DFT results

HSE06 ΔSCF on r2SCAN geometries gives the Ta$_{Ga}$ defect in ZB gallium(III) arsenide (charge +2, atom: As with 1 Ta at 2.47 Å and 3 Ga at 2.53 Å, 2.5 Å from the defect) (remark: such values missed their lab check; one k-point can split like atoms by about 0.3 eV) a ΔE$_{B}$(As 3d) relative to the perfect crystal of 0.56 eV.

PBEsol ΔSCF on r2SCAN geometries gives the Be$_{B}$–Si$_{As}$ center in cubic boron arsenide (F$\bar{4}$3m) (charge 0, atom: As with 3 B at 2.05 to 2.09 Å and 1 Be at 2.11 Å, 2.1 Å from the defect) (remark: such values missed their lab check; one k-point can split like atoms by about 0.3 eV) a ΔE$_{B}$(As 3d) relative to the perfect crystal of -0.62 eV.

r2SCAN ΔSCF on HSE06 geometries predicts that an As atom (bonded to 1 Al at 2.42 Å, 1 Ga at 2.45 Å and 1 In at 2.62 Å; 4.9 Å from the defect's centre; 0.7 Å into the In0.5Ga0.5As from the interface) at an O vacancy (charge 0; 1.0 Å into the amorphous Al2O3 from the interface) in a stack of overlayer of Al$_{2}$O$_{3}$ on (001)-oriented In$_{0.5}$Ga$_{0.5}$As terminated by arsenic atoms (remark: atoms' shifts narrowly missed their lab check; one small model of the interface; the alloy is an ordered stand-in; includes a wider rearrangement of the stack) has a ΔBE(As 3d) vs. the interior average of defect-free In$_{0.5}$Ga$_{0.5}$As of -0.42 eV.